Computed values

bare Ru(0001), C atom (bonded to 3 H and C) of intact adsorbed acetylacetone (enol), coverage 0.99 per nm² by RPBE ΔSCF on r2SCAN+rVV10 geometries (remark: not checked against measurements) -> core-level C 1s binding-energy shift (relative to C bonded to 3 H and C in gaseous Hacac, 1.49 Å from its heavy neighbour, after adding the adsorbate-free surface's work function) -1.47 eV
single Cu adatom on W(110) with Ag in a quarter of its top layer by transition-state theory on r2SCAN+rVV10 (remark: not checked against measurements; the added element's arrangement is assumed) -> surface-diffusion hop rate per path, lowest-barrier direction, 25 °C 6.6 s⁻¹, surface-diffusion hop rate per path, lowest-barrier direction, 100 °C 1400 s⁻¹, surface-diffusion hop rate per path, lowest-barrier direction, 250 °C 590000 s⁻¹, surface-diffusion hop rate per path, lowest-barrier direction, 400 °C 1.7e+07 s⁻¹
elementary step SiH₄* → SiH₃* + H* over Co/Si-terminated CoSi(100) with 20.5 Co adatoms per nm², supercell area of 1.17 nm² by harmonic transition-state theory on rev-vdW-DF2 (remark: this method missed its lab check on clean surfaces' barriers; an adsorbed state may be short-lived; the barrier may be too low, as DFT didn't follow the whole path) -> 300 °C reverse rate constant per site at unit coverages, log10(k/s⁻¹) 3.5
YRhB4 (Pbam), r2SCAN structure, axes c < a < b by r2SCAN + Boltzmann transport with a constant mean free path (remark: this method missed its lab check; the mean Hall coefficient's sign depends on the scattering that is assumed; the bands' parts of the mean Hall coefficient nearly cancel, so unequal scattering could change even its sign) -> ordinary Hall coefficient R_0 at 295 K in a weak field parallel to a (negative for electron-like carriers) -2.61 ×10⁻¹⁰ m³/C, low-field ordinary Hall constant at 295 K for a field applied along the b direction (positive if hole-like) 3.47 ×10⁻¹⁰ m³/C, 295 K low-field ordinary Hall coefficient (B along c, electrons negative, holes positive) -5.06 ×10⁻¹⁰ m³/C, ordinary R_H at 295 K (low-field limit, directional average, negative if electron-like) -1.40 ×10⁻¹⁰ m³/C
cobalt disilicide (CoSi₂) (Fm-3m), at stoichiometry by r2SCAN + transition-state theory with r2SCAN vibrations (remark: this method missed its lab check on diffusion in compounds; the vibrations may not be converged with the k-points; a lower path may exist) -> base-10 logarithm of the net-transport diffusion coefficient of silicon, as distinct from its tracer value, in cm²/s at 100 °C -54.4, base-10 logarithm of the net-transport diffusion coefficient of silicon, as distinct from its tracer value, in cm²/s at 300 °C -36.5, base-10 logarithm of the net-transport diffusion coefficient of silicon, as distinct from its tracer value, in cm²/s at 400 °C -31.5, frequency factor D_0 for net Si transport (not the tracer value) 0.001 cm²/s
AlN(0001), with NH2 on three in four of the top Al atoms and NH3 on the rest, surface N atom (bonded to 2 H and Al; accepting 3 H bonds from N, donating 2 H bonds to N; level with the surface's top heavy atom; one of 9 alike) by r2SCAN ΔSCF on r2SCAN+rVV10 geometries (remark: its lab check passed, but had no case like this; the slab has an unscreened polarization field) -> N 1s photoelectron peak position on a vacuum-referenced binding-energy scale calibrated with one experimental line 401.50 eV, N 1s XPS shift due to final-state effects, measured from the substrate's own peak 0.91 eV
abstraction reaction SiF₄ + SiH₃ → SiF₃ + SiH₃F in the gas phase by PW6B95-D3(BJ)//ωB97X-D3(BJ) (remark: the same calculation in ωB97M-V missed its lab check on activation energies) -> Δ‡H at 298 K (doublet PES, referenced to separated reactants) 105.5 kJ mol⁻¹
gaseous V(OH)2, name: dihydroxovanadium by ωB97X-D3(BJ) -> center-to-ligand V-O separation 1.788 angstrom, angle O-V-O 179 deg
methylated amorphous SiO2 (a model of SiOCH), with 2.8 Si-CH3 and 1.4 OH per nm², tris(acetylacetonato)iridium adsorbed on a full inhibitor layer of (dimethylamino)trimethylsilane (bound by SiMe3(NMe2) + H* → SiC3H9* + C2H7N; 0.7 per nm²), 1.45 nm² cell by transition-state theory on HSE06-D3(BJ)//r2SCAN+rVV10 (remark: not checked against measurements; crowded by its periodic images; one patch of a glass that a learned potential made; the slab may have a lower form; with estimated vibrations) -> Arrhenius E_a for molecular desorption at 250 °C 1.05 eV, log10 k_des (k_des in s⁻¹) for desorption of the intact molecule at 150 °C 6.4, log10 k_des (k_des in s⁻¹) for desorption of the intact molecule at 250 °C 8.8, log10 k_des (k_des in s⁻¹) for desorption of the intact molecule at 350 °C 10.4
an adatom of Au on free-standing monolayer InSe by r2SCAN+rVV10 (remark: not checked against measurements) -> E_form (neutral, fcc Au reference) 2.36 eV
Al(CH3)2 adsorbed on Al/Ni-terminated NiAl(110) precovered with 2.4 (Cp) per nm², 1.64 nm² cell by RPBE//rev-vdW-DF2 (remark: the same calculation in rev-vdW-DF2 missed its lab check on clean surfaces; the search may have missed a lower arrangement of the layer; the clean surface's cell may differ in width) -> adsorption energy relative to that on the clean surface (positive = destabilized) 0.55 eV
gas-phase reaction AlCl2(NHtBu) → AlCl2(NH2) + Me2C=CH2 by CCSD(T)//PBE0-D3(BJ) (remark: not checked against measurements) -> Δ‡H at 298 K (one step) 308.2 kJ mol⁻¹
ZB GaN containing 25% strontium and 25% tin (cation basis), fully relaxed, single Ga₂₄Sr₁₂Sn₁₂N₄₈ SQS by HSE06 on r2SCAN+rVV10 geometries (remark: not checked against measurements; a structure has almost no gap, so the k-mesh may be too coarse) -> energy relative to the wurtzite phase 71.6 meV per formula unit
polar orthorhombic (space group No. 29) HfO₂ co-substituted with Y (6.25% of cation sites) and Sc (6.25% of cation sites) plus compensating O-site vacancies (3.12% of O sites), zero external stress, single Hf₂₈Y₂Sc₂O₆₂ SQS cell, lowest-lying free (unconstrained) switching path found, 32-f.u. cell by r2SCAN+rVV10 (remark: not checked against measurements) -> ferroelectric switching barrier 35.3 meV per formula unit
4H-silicon carbide, defect pair of a Mg-for-Si substitution and a C-site vacancy, 4H polytype, charge +1, spin 1/2, on the hexagonal site of Si and the quasi-cubic site of C, about C1 symmetry, nucleus: Si with 4 C at 1.85 to 1.89 Å, 1.85 Å from the atom with the most spin, mean of 2 alike by DD-PBE0 on HSE06 geometries (remark: the isotropic part lacks core polarization) -> isotropic hyperfine interaction with the ²⁹Si nucleus 23.7 MHz, b(²⁹Si) (A∥ = a + 2b) -1.11 MHz
CH3C(CH2)CH3 adsorbed on Al/Rh-terminated RhAl(110) by optB88-vdW//rev-vdW-DF2 (remark: the same calculation in rev-vdW-DF2 missed its lab check on binding energies) -> G_ads (harmonic), 10 Pa, 200 °C 0.41 eV, G_ads (harmonic), 10 Pa, 300 °C 0.68 eV, G_ads (harmonic), 10 Pa, 400 °C 0.94 eV
an N dangling bond (backed by three Ga) near the interface of SiO2 on the polar faces of Al0.25Ga0.75N, 1.1 Å into the Al0.25Ga0.75N from interface 2, the N face, (000-1), of Al0.25Ga0.75N against SiO2, Fermi level at the VBM of Al0.25Ga0.75N, against H2 molecules by HSE06 (remark: one site in one model; not checked against measurements) -> formation energy starting from the H-saturated site, charge state q = 0 2.38 eV, formation energy starting from the H-saturated site, charge state q = -1 4.37 eV
molybdenum (Mo) (Im-3m), isolated [111] wire in vacuum, 0.6 nm in diameter,, 5 atoms in one repeat length by RPBE on rescaled r2SCAN geometries (remark: not checked against measurements) -> energy per atom relative to the bulk crystal at 0 K 1.819 eV per atom, (E − E_bulk)/A at 0 K (A the nominal surface area) 2.77 J m-2
O_Ti in TiSi(210) (Si/Ti-terminated, site depth 0.8 Å), axes b < c < a, O relaxes off the site by r2SCAN+rVV10 on rescaled rev-vdW-DF2 geometries (remark: the same calculation in rev-vdW-DF2 missed its lab check on pure metals; metastable, as the impurity lies over 1 eV lower away from the site) -> formation energy of substitutional O on the Ti site relative to H₂O(g) − H₂(g) and Ti(s) 2.52 eV, segregation energy E_seg with respect to the same type of site at a depth of 5.1 Å (negative if this site is favoured) -1.02 eV
water attack that cleaves the Zr–N bond of the oxidized zirconium nitride surface model ZrF₃-NHZr(OH)₃ in an aqueous medium, hydrolytic cleavage in neat water with 3 additional explicit waters by ωB97M-V/SMD//B3LYP-D4 (remark: this method missed its lab check; includes the metal's uptake of water; the metal may hold too few waters; forms with a further bridge, which can be much lower, were left out) -> electronic energy change on forming the reactant complex from the isolated reactants -244.6 kJ mol⁻¹, TS electronic energy relative to free reactants (Zr-N bond breaking) -163.4 kJ mol⁻¹, electronic energy of the exit-channel complex relative to the separated-reactant asymptote -278.9 kJ mol⁻¹
a-Si₃N₄ with 4.3 NH₂/nm² and 4.3 NH/nm², reaction [C2H3O2]* + MoF6 → F* + [C2H3O2]MoF5 at a full inhibitor layer of acetic acid (bound by AcOH + NH2* → C2H3O2* + NH3; 4.3 per nm²), 10 Pa gas pressure, 1.16 nm² cell by transition-state theory on optB88-vdW//r2SCAN+rVV10 (remark: not checked against measurements; from a constrained structure, not a true saddle; its edge-sharing tetrahedra may be unusually reactive; one patch of a glass that a learned potential made; the slab has a lower form; with estimated vibrations) -> log10 of net reaction events per site per second at 250 °C, disregarding competing reactions -6.1, log10 of net reaction events per site per second at 400 °C, disregarding competing reactions -4.8, log10 of net reaction events per site per second at 550 °C, disregarding competing reactions -3.9
Hf(HN(CH3)2)(N(CH3)2)2(NH) adsorbed on Hf/N-terminated HfN(100) by rev-vdW-DF2 (remark: the program warned about an electronic state) -> q_ads (Bader) -0.62 e, adsorption-induced work function shift Δφ for a surface area of 1.54 nm² per adsorbate -0.84 eV, top harmonic vibrational frequency of the adsorbed species 3416 cm^-1
Ni(CO)₂* on Ni/Si-terminated NiSi(111) by optB88-vdW//rev-vdW-DF2 (remark: the same calculation in rev-vdW-DF2 missed its lab check) -> formation energy ΔE_f with respect to solid nickel and gaseous CH₄, H₂O and H₂ 2.32 eV
gaseous InMe2(OtBu)⁻, doublet, anion of: (tert-butoxo)dimethylindium by ωB97X-D3(BJ) -> Hirshfeld α − β electron population of the tBuO ligand 0.08
RuF₅ adsorbate on Ru/Si-terminated RuSi(110) in the CsCl structure by detailed balance with unit sticking on RPBE//rev-vdW-DF2 (remark: the same calculation in rev-vdW-DF2 missed its lab check on binding energies; some starts fell apart, so it may be short-lived) -> log10(k_d/s⁻¹) for desorption at 200 °C -17.0, log10(k_d/s⁻¹) for desorption at 300 °C -11.2, log10(k_d/s⁻¹) for desorption at 400 °C -7.3
the second transition state in the aqueous oxidation of the Al-Sb bond of Al(OH)2(H2O)-SbH2 (a cluster model of AlSb) by H2O2, 3 further explicit waters, etchant at 1 mol/L, multistep oxidation; at this point: 3 H transfers by B3LYP-D4/C-PCM -> Al-Sb bond distance (bond to the leaving group) 2.719 angstrom, abs(ν_imag) 681 cm^-1
monolayer GeS (SnS type), at +4% biaxial strain, in a form with the cell's two metals shifted opposite ways, on the polar form's lattice by r2SCAN+rVV10 (remark: not checked against measurements) -> total energy with respect to the polar structure 227.60 meV per 4-atom cell
cluster of 3 Cu atoms on the bare (010) surface of α-MoO₃, unreacted with the surface by PBEsol (remark: the same calculation in r2SCAN+rVV10 missed its lab check; may include a change of the surface itself; the program warned about an electronic state) -> energy of the heaped or upright form less the flat-lying form 0.25 eV
InGaZnO₄ (amorphous, quench rate = 270 K/ps), O atom (bonded to 3 In and 1 Zn at 1.99 to 2.37 Å), no defects, quench #3 by r2SCAN with semicore states (remark: such values missed their lab check; a learned potential made the glass) -> ¹⁷O NMR quadrupolar coupling parameter C_Q -2.46 MHz
Zr-substituted rutile TiO₂ (1 Zr_Ti per 8-f.u. cell), stress-free, space group C2/m, the ideal rutile cell's axes a ≤ b, single domain at 0 K and fixed strain by r2SCAN+rVV10 with its own Born charges and ε∞ (remark: this method missed its lab check; undoped rutile TiO2 comes out much too soft) -> zero-frequency relative permittivity along a 155, static permittivity in the b direction 155, static dielectric tensor component ε_cc 233
the reaction cyclo[CH(SiCl3)CHCHCHCH]* → cyclo[CH(SiCl2)CHCHCHCH]* + Cl* on Si-terminated NiSi2(111) by RPBE//rev-vdW-DF2 (remark: not checked against measurements) -> reaction energy with each species adsorbed separately -0.46 eV
reaction MoH₂F(g) + e⁻ → MoH₂(g) + F⁻(g) by PBE0-D3(BJ)//ωB97X-D3(BJ) (remark: not checked against measurements) -> thermodynamic threshold (T = 0 K) 1.84 eV